O/InP(110) with 12.2 O atoms nm⁻² adsorbed on the originally clean surface, surface unit cell of 1.47 nm² by r2SCAN+rVV10 (remark: a rebuilt layer, which a real surface needn't reach; this method missed its lab check on level shifts) => highest occupied level of the slab's upper half (relative to vacuum) -5.96 eV, lowest unoccupied level of the slab's upper half (relative to vacuum) -4.36 eV
interstitial H near the a-HfO2/a-In2O3 interface, amorphous In2O3 layer, 0.6 Å away from interface 1, bonded to 1 oxygen when the charge is +1, and to 2 hafnium and 1 indium when it is -1 by HSE06 hybrid DFT (remark: one site in one model; one charge is only metastable; its depth differs with its charge; this method missed its lab check) => transition level above valence band of amorphous In2O3 (+1/0) 5.48 eV, transition level below conduction band of amorphous In2O3 (+1/0) -3.44 eV, transition level above valence band of amorphous HfO2 (+1/0) 5.77 eV, transition level below conduction band of amorphous HfO2 (+1/0) -0.21 eV, transition level above valence band of amorphous In2O3 (+1/-1) 3.27 eV, transition level below conduction band of amorphous In2O3 (+1/-1) -1.23 eV
polar orthorhombic (Pca21) HfO2 with Y on 12.5% of the cation sites and compensating vacancies on 3.12% of the O sites, clamped to the polar phase's (001) plane at +2% biaxial strain, in its own lowest orientation, one quasi-random Hf28Y4O62 cell by HSE06 on r2SCAN+rVV10 geometries (remark: not checked against measurements) => calculated band gap (counting any defect levels) 5.41 eV
bare Al(111) substrate, ordered monolayer of the amine C6H7N (R-NH2 → RNH2*, R = phenyl), grafting density 4.15 molecules/nm², 2 per simulation cell by rev-vdW-DF2 (remark: not every molecule is bonded to the surface) => mean number of bonds to the surface 0.5 per molecule, bond length from the molecule's N to the surface's Al 2.16 Å
rutile (TiO2), rhenium-on-titanium substitution, charge 0, spin 3/2, about D2h symmetry, nucleus: O with 2 Ti at 1.95 Å and 1 Re at 2.00 Å, 2.0 Å from the atom with the most spin, mean of 2 alike by HSE06 hybrid DFT => isotropic ¹⁷O hyperfine coupling a 2.55 MHz, axial ¹⁷O hyperfine coupling b (A∥ = a + 2b) 1.32 MHz, quadrupole coupling eQVzz/h of ¹⁷O -2.85 MHz, field-gradient asymmetry η 0.66, net spin on the atom (in its Voronoi cell) 0.073 electrons, net s spin on the atom (in its PAW sphere) -0.001 electrons
polar Pca2₁ phase of ZrO2 with 6.25 cat.% Sr and 12.5 cat.% Ta, cell and ions relaxed to zero stress, single Zr26Ta4Sr2O64 SQS cell by r2SCAN+rVV10 => mean static permittivity (at fixed strain) 28.5, static permittivity along the long axis a (at fixed strain) 22.4, static permittivity along b (at fixed strain) 32.0, static permittivity along the polar axis c (at fixed strain) 31.1
gas-phase dissociative ionization e⁻ + Ni(NMe2) → Ni + NMe2⁺ (rearranged) + 2 e⁻ by CCSD(T)//ωB97X-D3(BJ) (remark: not checked against measurements; spin-contaminated) => thermochemical threshold energy at 0 K 8.17 eV
surface reaction Co(CH3NC(CH3)NCH2)_ads → Co_ads + CH3NC(CH3)NCH2_ads on Co/Si-terminated CoSi2(110) by harmonic transition-state theory on rev-vdW-DF2 (remark: this method missed its lab check on barriers; an earlier saddle may be higher) => log10 of the forward rate constant in s⁻¹ (200 °C) 10.5, log10 of the forward rate constant in s⁻¹ (300 °C) 11.0, log10 of the forward rate constant in s⁻¹ (400 °C) 11.3, log10 of the backward rate constant in s⁻¹ (300 °C, per site at unit coverages) 4.7
InGaZnO4 (amorphous), In atom (bonded to 5 O; 2.80 Å from the defect) at an O vacancy with one H 2.7 Å away (charge -1; as H on metal; the missing O was bonded to 1 In and 2 Zn; the metals nearest to the vacant site are Zn at 1.2 Å, Zn at 1.8 Å, In at 2.3 Å, Ga at 2.9 Å and Ga at 2.9 Å) by LAK on r2SCAN geometries (remark: such values missed their lab check, which had only other elements; a learned potential made the glass; metals trap two of the electrons, and in HSE06 such forms are almost never as stable as charge +1) => quadrupole coupling C_Q of ¹¹⁵In 236 MHz
Si0.5Ge0.5(100) with OH and H coadsorbed at the Si and Ge sites, respectively, of every dimer, on alternate sides of the row, C atom (in C5H13AlO; bonded to 3 H and Al; one of 2 alike) of reacted AlMe2(OiPr) (turned into C5H14AlO2 (with OH from the slab, on Si)), adsorbate coverage of 0.82 per nm² by r2SCAN+rVV10 (remark: one random arrangement of the alloy; other products may be lower) => shortest bond length C-H 1.09 Å, longest bond length C-H 1.10 Å, bond length C-Al 1.96 Å, height above the adsorbate-free surface's top heavy atom 3.1 Å
β-phase Si3N4 (0001) surface with areal densities of 6.0 NH2/nm² and 6.0 NH/nm², band of the bend of NH bonded to two Si (the higher in wavenumber of 2 such; 3 modes per cell) at the reacting site before the step N-H* + HfBr4 → N-HfBr3* + HBr, 1.5 nm² supercell by DFT (PBEsol) (remark: not checked against measurements) => infrared intensity (per cell, field normal to the surface) 30 km/mol
wet-etch step in which aqueous OH⁻ breaks the In-O bond of the In2O3 cluster model InCl2(H2O)-OIn(OH)2(H2O), hydrolytic pathway, 1 M etchant, 3 added explicit waters by PBE0-D3(BJ)/SMD//B3LYP-D4 (remark: this method missed its lab check; the change with temperature is unreliable; the metal has fewer neighbors than in many solids, so may react far more easily than its film; the metal may hold too few waters; ωB97M-V's barriers on metals are below measured ones; forms with a further bridge, which can be much lower, were left out) => log10 of the Eyring rate per bond in s⁻¹ (80 °C, 1 mol/L of etchant) 9.5
amorphous In-Zn oxide (In:Zn = 5:1), In atom (with a share of the trapped electrons; neighbours O at 2.13, 2.13, 2.23 and 2.33 Å; nearest metal In at 2.85 Å; 3.5 Å from the defect) at interstitial H (charge -1; as a hydroxyl; nearest metals Zn at 2.5 Å, In at 2.6 Å, In at 2.9 Å, In at 2.9 Å and In at 3.0 Å) by HSE06 ΔSCF on r2SCAN geometries (remark: not checked against measurements; a learned potential made the glass; it may ionize in a larger cell; metals trap two of the electrons, and in HSE06 such forms are almost never as stable as charge +1; without the cell's charged background, about 0.2 eV higher per unit of positive charge) => core-level In 3d binding-energy shift (relative to its element's mean in the defect-free film) -0.36 eV
Ge/wurtzite ZnO(10-10) (single adatom, bare surface) by transition-state theory on HSE06//r2SCAN+rVV10 with r2SCAN+rVV10's prefactor (remark: the same calculation in r2SCAN+rVV10 missed its lab check on barriers; the adatom is metastable, as it's lower once it enters or rearranges the surface; the prefactor is assumed, and may be tenfold off) => rate per path of hopping in the easiest direction (25 °C) 1.1e+08 s⁻¹, rate per path of hopping in the easiest direction (100 °C) 7.8e+08 s⁻¹, rate per path of hopping in the easiest direction (250 °C) 7.4e+09 s⁻¹, rate per path of hopping in the easiest direction (400 °C) 2.6e+10 s⁻¹
gaseous TeH(hmds), name: (bis(trimethylsilyl)amido)hydridotellurium by binary-encounter-Bethe (BEB) theory on G0W0 levels//ωB97X-D3(BJ) (remark: this method missed its lab check) => peak total electron-impact ionization cross section 34.6 Å²
Ga1 P1, complex formed by a sulfur-on-phosphorus substitution and a missing gallium atom, charge -1, spin 1/2, about Cs symmetry, nucleus: Ga with 4 P at 2.33 to 2.38 Å, 2.33 Å from the atom with the most spin, mean of 2 alike by HSE06 hybrid DFT (remark: the isotropic part lacks core polarization) => isotropic ⁶⁹Ga hyperfine coupling a -40.0 MHz, axial ⁶⁹Ga hyperfine coupling b (A∥ = a + 2b) 1.46 MHz
gaseous VEt3(OH), name: triethyl(hydroxo)vanadium by ωB97M-V//ωB97X-D3(BJ) => V 3d share of the extra electron's orbital in the relaxed anion 90 %, O 2p share of the extra electron's orbital in the relaxed anion 4 %, root-mean-square radius of the extra electron's orbital in the relaxed anion 1.1 Å
monoclinic HfO2 (P21/c), Ca on Hf's site next to Nb on Hf's site, in its lowest form at each charge by HSE06 hybrid DFT (remark: not checked against measurements) => change in formation energy at a hydrostatic volume change of -1.5% (charge -1, Fermi level at the valence band top) 78 meV, change in formation energy at a hydrostatic volume change of +1.5% (charge -1, Fermi level at the valence band top) -74 meV, change in formation energy at -2% biaxial strain in the (001) plane (charge -1, Fermi level at the valence band top) 242 meV, change in formation energy at +2% biaxial strain in the (001) plane (charge -1, Fermi level at the valence band top) -250 meV, change in formation energy at -1% strain under uniaxial stress along [100] (charge -1, Fermi level at the valence band top) 69 meV, change in formation energy at +1% strain under uniaxial stress along [100] (charge -1, Fermi level at the valence band top) -74 meV
amorphous In-Ga-Zn oxide (In:Ga:Zn = 3:2:1), Ga atom (bonded to 4 O; 3.48 Å from the defect) at an O vacancy (charge +2; the missing O was bonded to 1 In, 2 Ga and 1 Zn; nearest metals Zn at 2.4 Å, Ga at 2.5 Å, In at 2.8 Å, Ga at 2.9 Å and Ga at 3.5 Å) by HSE06 on r2SCAN geometries (remark: such values missed their lab check; a learned potential made the glass) => quadrupole coupling C_Q of ⁷¹Ga 3.7 MHz
the transition state in the aqueous oxidation of the Ge-Ge bond of Ge(GeH3)3-GeH3 (a cluster model of germanium) by ClO⁻, 3 further explicit waters, etchant at 1 mol/L, one-step oxidation; at this point: 2 Ge-O bonds form, Ge-Ge breaks and O-Cl breaks by B3LYP-D4/C-PCM => Ge-Ge distance (bond to the leaving group) 2.578 Å, magnitude of the imaginary frequency 410 cm-1, Ge-O distance (forming bond) 2.600 Å, angle between the forming bond and the bond to the leaving group 47 degrees
free-standing (001) slab of monoclinic (P21/c) ZrO2 with 6 cation layers, (2×1) surface supercell, unpassivated, 2 Sc_Zr + 1 V_O per 54 Å², dopants in the central layers by r2SCAN+rVV10 (remark: not checked against measurements; the doped film is only metastable) => mean effective coordination number of Sc 5.55, mean bond length of Sc 2.093 Å, mean Bader charge of Sc 2.08 e, shortest distance from Sc to Sc 3.87 Å, shortest distance from Sc to O vacancy 2.16 Å, mean change in the bond vectors far from the dopants 0.16 Å
gaseous In(Me-amd), name: (N,N'-dimethylacetamidinato)indium by binary-encounter-Bethe (BEB) theory on Hartree-Fock orbitals with an ωB97M-V threshold (remark: this method missed its lab check) => peak total electron-impact ionization cross section 18.9 Å²
monoclinic Ga2O3, sulfur-on-oxygen substitution, O site with 3 Ga ligands, mean bond length 1.91 Å, net spin moment 0 μB when the charge is +2 and 1 μB when it is +1 by DD-r2SCAN (remark: a lower electronic state was found; one charge is never the lowest (negative U); one vibration describes it poorly; such values missed their lab check) => Huang Rhys factor (charge +2, from the geometry of charge +1) 45, effective phonon energy (charge +2, along the +2/+1 configuration coordinate) 69 meV, effective phonon energy (charge +1, along the +2/+1 configuration coordinate) 36 meV
an O vacancy near the interface of amorphous La2O3 on amorphous HfO2, 0.5 Å into the amorphous HfO2 from interface 1 by r2SCAN meta-GGA (remark: one site in one model; the glass itself may hold the carrier; the same calculation in HSE06 missed its lab check) => transition level above valence band of amorphous La2O3 (+1/0) 3.00 eV, transition level above valence band of amorphous La2O3 (0/-1) 3.50 eV